Computed values

glassy In2O3, O atom (bonded to 4 In; 3.90 Å from the defect) at an O vacancy holding two H (charge +2; as one H on metal and a hydroxyl; the missing O was bonded to 4 In; nearest metals In at 2.0 Å, In at 2.3 Å, In at 2.4 Å, In at 3.0 Å and In at 3.7 Å)
functional: r²SCAN
remark: such values missed their lab check; a learned potential made the glass
¹⁷O quadrupolar coupling constant C_Q: 1.61 MHz
η (EFG): 0.76

amorphous InGaZnO4 of low density (5.53 g/cm³), O atom (bonded to 1 In, 1 Ga and 2 Zn; 3.86 Å from the defect) at interstitial H (charge +1; as a hydroxyl; nearest metals Ga at 2.4 Å, In at 2.7 Å, Ga at 2.8 Å, Zn at 2.9 Å and In at 3.5 Å)
functional: HSE06 on r²SCAN geometries
remark: such values missed their lab check; a learned potential made the glass
¹⁷O quadrupolar coupling constant C_Q: -1.78 MHz

amorphous phase of In-Ga-Zn-O with 10:1:1 cation stoichiometry, O atom (bonded to 3 In at 2.01 to 2.10 Å), defect-free, quenched sample 2
functional: HSE06 on r²SCAN geometries
remark: such values missed their lab check; a learned potential made the glass
¹⁷O quadrupolar coupling constant C_Q: 5.38 MHz

amorphous In-Ga oxide (In:Ga = 3:1), O atom (bonded to 4 In; to 3 In without the defect; 3.26 Å from the defect) at an O vacancy holding one H (charge -1; as H on metal; the missing O was bonded to 3 In and 1 Ga; nearest metals Ga at 1.3 Å, In at 1.7 Å, In at 2.6 Å, In at 2.6 Å and In at 3.7 Å)
functional: HSE06 on r²SCAN geometries
remark: such values missed their lab check; a learned potential made the glass; metals trap two of the electrons, and in HSE06 such forms are almost never as stable as charge +1
¹⁷O quadrupolar coupling constant C_Q: -3.07 MHz

amorphous InGaO_x (In/Ga = 1/5), O atom (bonded to 1 In and 2 Ga; to 2 In and 2 Ga without the defect; 3.89 Å from the defect) at an O vacancy (charge +2; the missing O was bonded to 1 In and 3 Ga; nearest metals In at 2.0 Å, Ga at 2.2 Å, Ga at 2.4 Å, Ga at 2.8 Å and Ga at 3.3 Å)
functional: r²SCAN
remark: such values missed their lab check; a learned potential made the glass; includes a lasting rearrangement of the glass
¹⁷O quadrupolar coupling constant C_Q: 4.64 MHz
η (EFG): 0.56

amorphous InGaO_x (In/Ga = 2/1), O atom (bonded to 2 In and 2 Ga; 3.89 Å from the defect) at interstitial H (charge -1; as a hydroxyl; nearest metals Ga at 2.3 Å, In at 2.6 Å, Ga at 2.7 Å, In at 3.0 Å and Ga at 3.5 Å)
functional: r²SCAN
remark: such values missed their lab check; a learned potential made the glass; it may ionize in a larger cell; metals trap two of the electrons, and in HSE06 such forms are almost never as stable as charge +1; includes a lasting rearrangement of the glass
¹⁷O quadrupolar coupling constant C_Q: 4.23 MHz
η (EFG): 0.69

amorphous phase of In-Ga-Zn-O with 1:1:2 cation stoichiometry, O atom (bonded to 1 Ga and 2 Zn; 3.20 Å from the defect) at an O vacancy (charge 0; the missing O was bonded to 1 In, 1 Ga and 2 Zn; nearest metals Ga at 1.7 Å, Zn at 1.7 Å, In at 1.8 Å, Zn at 2.3 Å and In at 3.4 Å)
functional: r²SCAN
remark: such values missed their lab check; a learned potential made the glass
¹⁷O quadrupolar coupling constant C_Q: 4.26 MHz
η (EFG): 0.74

amorphous In-Ga oxide (In:Ga = 1:1), O atom (bonded to 1 In and 3 Ga; 3.61 Å from the defect) at interstitial H (charge -1; as a hydroxyl; nearest metals In at 2.4 Å, In at 2.5 Å, Ga at 2.8 Å, In at 2.9 Å and In at 3.0 Å)
functional: HSE06 on r²SCAN geometries
remark: such values missed their lab check; a learned potential made the glass; it may ionize in a larger cell; metals trap two of the electrons, and in HSE06 such forms are almost never as stable as charge +1; includes a lasting rearrangement of the glass
¹⁷O quadrupolar coupling constant C_Q: -2.84 MHz

amorphous phase of In-Ga-Zn-O with 2:1:1 cation stoichiometry, O atom (bonded to 1 Ga and 2 Zn; 3.26 Å from the defect) at interstitial H (charge +1; as a hydroxyl; nearest metals Zn at 2.5 Å, In at 2.7 Å, In at 2.8 Å, In at 3.2 Å and In at 3.2 Å)
functional: HSE06 on r²SCAN geometries
remark: such values missed their lab check; a learned potential made the glass
¹⁷O quadrupolar coupling constant C_Q: 5.47 MHz

amorphous phase of In-Ga-Zn-O with 1:3:2 cation stoichiometry, O atom (bonded to 1 In and 2 Ga; 3.10 Å from the defect) at an O vacancy holding one H (charge +1; as H on metal; the missing O was bonded to 1 In and 2 Ga; nearest metals Ga at 1.9 Å, Ga at 1.9 Å, In at 2.7 Å, Zn at 3.4 Å and In at 3.5 Å)
functional: LAK on r²SCAN geometries
remark: such values missed their lab check; a learned potential made the glass
¹⁷O quadrupolar coupling constant C_Q: 5.69 MHz

amorphous phase of In-Ga-Zn-O with 2:3:1 cation stoichiometry, O atom (neighbours Ga at 1.90 Å (which has 5 O), Ga at 2.01 Å (5 O), In at 2.17 Å (6 O), Ga at 2.19 Å (5 O); 2.4 Å from the defect) at an O vacancy (charge +2; the missing O was bonded to 1 In and 2 Ga; nearest metals In at 2.1 Å, Ga at 2.3 Å, Ga at 2.5 Å, Ga at 2.6 Å and Ga at 3.5 Å)
functional: LAK on r²SCAN geometries
remark: such values missed their lab check; a learned potential made the glass
¹⁷O quadrupolar coupling constant C_Q: 4.14 MHz
η (EFG): 0.16

glassy Ga2O3, O atom (bonded to 3 Ga; 2.83 Å from the defect) at interstitial H (charge +1; as a hydroxyl; nearest metals Ga at 2.4 Å, Ga at 2.5 Å, Ga at 2.5 Å, Ga at 2.7 Å and Ga at 2.8 Å)
functional: HSE06 on r²SCAN geometries
remark: such values missed their lab check; a learned potential made the glass
¹⁷O quadrupolar coupling constant C_Q: 5.96 MHz